DFT results

Task: estimate the HSE06 with spin–orbit coupling result for p-type carriers in TlH2PO3 (Pna2_1).
Answer: S (600 K, doping 1e+18 cm⁻³) 718 uV/K, S (600 K, doping 1e+19 cm⁻³) 520 uV/K, S (600 K, doping 1e+20 cm⁻³) 321 uV/K and S (600 K, doping 1e+21 cm⁻³) 126 uV/K

Task: estimate the r2SCAN with spin–orbit coupling result for electrons in the conduction band of BaY2ZnO5 (Pnma).
Answer: S (600 K, doping 1e+18 cm⁻³) -648 uV/K, S (600 K, doping 1e+19 cm⁻³) -450 uV/K, S (600 K, doping 1e+20 cm⁻³) -256 uV/K and S (600 K, doping 1e+21 cm⁻³) -79 uV/K

Q: What does HSE06 with spin–orbit coupling give for electrons in the conduction band of Cs2PtC2 (P-3m1)?
A: The S (600 K, doping 1e+18 cm⁻³) is -557 uV/K, the S (600 K, doping 1e+19 cm⁻³) is -363 uV/K, the S (600 K, doping 1e+20 cm⁻³) is -203 uV/K and the S (600 K, doping 1e+21 cm⁻³) is -93 uV/K.

Task: estimate the HSE06 with spin–orbit coupling result for electrons in the conduction band of In2Te2S (C2/m).
Answer: S (600 K, doping 1e+18 cm⁻³) -560 uV/K, S (600 K, doping 1e+19 cm⁻³) -364 uV/K, S (600 K, doping 1e+20 cm⁻³) -189 uV/K and S (600 K, doping 1e+21 cm⁻³) -74 uV/K

Task: estimate the r2SCAN with spin–orbit coupling result for p-type carriers in beta-KSiH3.
Answer: S (600 K, doping 1e+18 cm⁻³) 721 uV/K, S (600 K, doping 1e+19 cm⁻³) 523 uV/K, S (600 K, doping 1e+20 cm⁻³) 324 uV/K and S (600 K, doping 1e+21 cm⁻³) 125 uV/K

Task: estimate the r2SCAN with spin–orbit coupling result for electrons in the conduction band of BaSbO2Cl (Cmcm).
Answer: S (600 K, doping 1e+18 cm⁻³) -641 uV/K, S (600 K, doping 1e+19 cm⁻³) -443 uV/K, S (600 K, doping 1e+20 cm⁻³) -248 uV/K and S (600 K, doping 1e+21 cm⁻³) -71 uV/K

Q: What does r2SCAN with spin–orbit coupling give for holes in Pt2Si (P-62m) (remark: The undoped crystal's own electrons and holes change the coefficient by 10 μV/K or more up to 10²¹ per cm³ at 300 K, up to 10²¹ at 600 K and up to 10²¹ at 900 K, and the second set's often at heavier doping and lower temperature too. Those values hang on the overlap, and on giving electrons and holes the same relaxation time. HSE06 gives these bands no gap)?
A: The S (600 K, doping 1e+18 cm⁻³) is 14 uV/K, the S (600 K, doping 1e+19 cm⁻³) is 14 uV/K, the S (600 K, doping 1e+20 cm⁻³) is 14 uV/K and the S (600 K, doping 1e+21 cm⁻³) is 13 uV/K.

Task: estimate the HSE06 with spin–orbit coupling result for electrons in the conduction band of Al2SnO(BO3)2 (R32).
Answer: S (600 K, doping 1e+18 cm⁻³) -758 uV/K, S (600 K, doping 1e+19 cm⁻³) -560 uV/K, S (600 K, doping 1e+20 cm⁻³) -362 uV/K and S (600 K, doping 1e+21 cm⁻³) -168 uV/K

Task: estimate the HSE06 with spin–orbit coupling result for electrons in the conduction band of AgTaWO6 (R3).
Answer: S (600 K, doping 1e+18 cm⁻³) -726 uV/K, S (600 K, doping 1e+19 cm⁻³) -528 uV/K, S (600 K, doping 1e+20 cm⁻³) -334 uV/K and S (600 K, doping 1e+21 cm⁻³) -152 uV/K

Task: estimate the r2SCAN with spin–orbit coupling result for electrons in the conduction band of CuHg2GaS4 (I-4) (remark: The undoped crystal's own electrons and holes change the coefficient by 10 μV/K or more up to 10¹⁸ per cm³ at 600 K and up to 10¹⁹ at 900 K, and the second set's often at heavier doping and lower temperature too. Those values hang on the gap, and on giving electrons and holes the same relaxation time. r2SCAN usually makes a gap too narrow. HSE06 gives these bands a gap of 0.97 eV).
Answer: S (600 K, doping 1e+18 cm⁻³) -124 uV/K and S (600 K, doping 1e+19 cm⁻³) -103 uV/K

Task: estimate the r2SCAN with spin–orbit coupling result for p-type carriers in rhombohedral AgTaO3 (R3c).
Answer: S (600 K, doping 1e+18 cm⁻³) 842 uV/K, S (600 K, doping 1e+19 cm⁻³) 644 uV/K, S (600 K, doping 1e+20 cm⁻³) 445 uV/K and S (600 K, doping 1e+21 cm⁻³) 248 uV/K

Task: estimate the r2SCAN with spin–orbit coupling result for p-type carriers in SrSnF4 (P4/nmm).
Answer: S (600 K, doping 1e+18 cm⁻³) 796 uV/K, S (600 K, doping 1e+19 cm⁻³) 598 uV/K, S (600 K, doping 1e+20 cm⁻³) 399 uV/K and S (600 K, doping 1e+21 cm⁻³) 200 uV/K

Q: What does r2SCAN with spin–orbit coupling give for electrons in the conduction band of Sr3Al2Ge2 (Immm) (remark: The undoped crystal's own electrons and holes change the coefficient by 10 μV/K or more up to 10²¹ per cm³ at 300 K, up to 10²¹ at 600 K and up to 10²¹ at 900 K, and the second set's often at heavier doping and lower temperature too. Those values hang on the overlap, and on giving electrons and holes the same relaxation time. r2SCAN can close a real gap. HSE06 gives these bands no gap)?
A: The S (600 K, doping 1e+18 cm⁻³) is -5 uV/K, the S (600 K, doping 1e+19 cm⁻³) is -5 uV/K, the S (600 K, doping 1e+20 cm⁻³) is -4 uV/K and the S (600 K, doping 1e+21 cm⁻³) is -2 uV/K.

Task: estimate the r2SCAN with spin–orbit coupling result for electrons in the conduction band of LaAl(BO3)2 (R-3) (remark: The electrons are so heavy that they may hop rather than move in bands, which the calculation assumes).
Answer: S (600 K, doping 1e+18 cm⁻³) -790 uV/K, S (600 K, doping 1e+19 cm⁻³) -591 uV/K, S (600 K, doping 1e+20 cm⁻³) -393 uV/K and S (600 K, doping 1e+21 cm⁻³) -194 uV/K

Q: What does r2SCAN with spin–orbit coupling give for electrons in the conduction band of Zn4B6O12Se (I-43m)?
A: The S (600 K, doping 1e+18 cm⁻³) is -489 uV/K, the S (600 K, doping 1e+19 cm⁻³) is -294 uV/K and the S (600 K, doping 1e+20 cm⁻³) is -122 uV/K.

Task: estimate the r2SCAN with spin–orbit coupling result for p-type carriers in PtS (P4_2/m) (remark: The undoped crystal's own electrons and holes change the coefficient by 10 μV/K or more up to 10¹⁹ per cm³ at 600 K and up to 10²⁰ at 900 K, and the second set's often at heavier doping and lower temperature too. Those values, of which some even have their sign reversed, hang on the gap, and on giving electrons and holes the same relaxation time. r2SCAN usually makes a gap too narrow. HSE06 gives these bands a gap of 1.19 eV).
Answer: S (600 K, doping 1e+18 cm⁻³) -29 uV/K, S (600 K, doping 1e+19 cm⁻³) 385 uV/K, S (600 K, doping 1e+20 cm⁻³) 379 uV/K and S (600 K, doping 1e+21 cm⁻³) 190 uV/K

Task: estimate the r2SCAN with spin–orbit coupling result for p-type carriers in antifluorite Mg2Ge (Fm-3m) (remark: The undoped crystal's own electrons and holes change the coefficient by 10 μV/K or more up to 10¹⁹ per cm³ at 600 K and up to 10²⁰ at 900 K, and the second set's often at heavier doping and lower temperature too. Those values, of which some even have their sign reversed, hang on the gap, and on giving electrons and holes the same relaxation time. r2SCAN usually makes a gap too narrow. HSE06 gives these bands a gap of 0.44 eV).
Answer: S (600 K, doping 1e+18 cm⁻³) 93 uV/K, S (600 K, doping 1e+19 cm⁻³) 393 uV/K, S (600 K, doping 1e+20 cm⁻³) 235 uV/K and S (600 K, doping 1e+21 cm⁻³) 88 uV/K

Q: What does r2SCAN with spin–orbit coupling give for electrons in the conduction band of Tl2Te3 (C2/c) (remark: The undoped crystal's own electrons and holes change the coefficient by 10 μV/K or more up to 10¹⁸ per cm³ at 600 K and up to 10¹⁹ at 900 K, and the second set's often at heavier doping and lower temperature too. Those values hang on the gap, and on giving electrons and holes the same relaxation time. r2SCAN usually makes a gap too narrow. HSE06 gives these bands a gap of 0.68 eV)?
A: The S (600 K, doping 1e+18 cm⁻³) is -462 uV/K, the S (600 K, doping 1e+19 cm⁻³) is -326 uV/K, the S (600 K, doping 1e+20 cm⁻³) is -171 uV/K and the S (600 K, doping 1e+21 cm⁻³) is -60 uV/K.

Q: What does r2SCAN with spin–orbit coupling give for p-type carriers in BaGaSnH (P3m1) (remark: The undoped crystal's own electrons and holes change the coefficient by 10 μV/K or more up to 10¹⁸ per cm³ at 600 K and up to 10¹⁹ at 900 K, and the second set's often at heavier doping and lower temperature too. Those values hang on the gap, and on giving electrons and holes the same relaxation time. r2SCAN usually makes a gap too narrow. HSE06 gives these bands a gap of 0.69 eV)?
A: The S (600 K, doping 1e+18 cm⁻³) is 379 uV/K, the S (600 K, doping 1e+19 cm⁻³) is 222 uV/K and the S (600 K, doping 1e+20 cm⁻³) is 115 uV/K.

Task: estimate the HSE06 with spin–orbit coupling result for electrons in Ac2O3 (P-3m1).
Answer: S (600 K, doping 1e+18 cm⁻³) -450 uV/K, S (600 K, doping 1e+19 cm⁻³) -260 uV/K, S (600 K, doping 1e+20 cm⁻³) -136 uV/K and S (600 K, doping 1e+21 cm⁻³) -112 uV/K

Task: estimate the r2SCAN with spin–orbit coupling result for electrons in Na2AgSb (Cmcm) (remark: The undoped crystal's own electrons and holes change the coefficient by 10 μV/K or more up to 10¹⁸ per cm³ at 900 K, and the second set's often at heavier doping and lower temperature too. Those values hang on the gap, and on giving electrons and holes the same relaxation time. r2SCAN usually makes a gap too narrow. HSE06 gives these bands a gap of 0.99 eV).
Answer: S (600 K, doping 1e+18 cm⁻³) -552 uV/K, S (600 K, doping 1e+19 cm⁻³) -357 uV/K, S (600 K, doping 1e+20 cm⁻³) -181 uV/K and S (600 K, doping 1e+21 cm⁻³) -60 uV/K

Task: estimate the HSE06 with spin–orbit coupling result for p-type carriers in cubic ZrOS.
Answer: S (600 K, doping 1e+18 cm⁻³) 659 uV/K, S (600 K, doping 1e+19 cm⁻³) 461 uV/K, S (600 K, doping 1e+20 cm⁻³) 271 uV/K and S (600 K, doping 1e+21 cm⁻³) 119 uV/K

Task: estimate the r2SCAN with spin–orbit coupling result for electrons in Al4B6O15 (R3).
Answer: S (600 K, doping 1e+18 cm⁻³) -520 uV/K, S (600 K, doping 1e+19 cm⁻³) -323 uV/K, S (600 K, doping 1e+20 cm⁻³) -144 uV/K and S (600 K, doping 1e+21 cm⁻³) -32 uV/K

Q: What does r2SCAN with spin–orbit coupling give for p-type carriers in La2Zr2O5S2 (I4/mmm)?
A: The S (600 K, doping 1e+18 cm⁻³) is 631 uV/K, the S (600 K, doping 1e+19 cm⁻³) is 434 uV/K, the S (600 K, doping 1e+20 cm⁻³) is 246 uV/K and the S (600 K, doping 1e+21 cm⁻³) is 117 uV/K.